Computed values

With LAK, we obtain for the barium lanthanum copper oxide BaLaCuO₄ [I4mm] ((001) in-plane biaxial strain of +2%) a density of electronic states g(E) within roughly 0.2 eV on either side of the Fermi level of 0.233 states/eV per atom.

With GAM, we obtain for La2Ge2Se [R-3m] (on the lattice of La2Ge2Te) a density of electronic states g(E) within roughly 0.2 eV on either side of the Fermi level of 0.624 states/eV per atom.